Simulation summary

Task: estimate the HSE06 result for wolframite-type ScTaO4 [P2/c] (+1.5% biaxial strain in the (010) plane).
Answer: distance from Sc to its farthest first-shell neighbor 2.166 Å and perpendicular strain ε_⊥ along the (010) normal -1.393 %